Computed values

initially bare amorphous InGaZnO4, then modified (added HF: 6.0 per nm²), recoil ejection of F from the surface, kick along the outward normal to the F atom, which has 1 F-Zn and 1 F-In bonds to the surface and lies 0.38 Å below the highest atom, 1.16 nm² cell at 0 K / r2SCAN molecular dynamics (remark: not checked against measurements; a learned potential made the glass) / outward kinetic energy left to the F once it has escaped (estimated after a recoil of 6.466 eV) 0.43 eV / outward kinetic energy left to the F once it has escaped (estimated after a recoil of 8.329 eV) 2.24 eV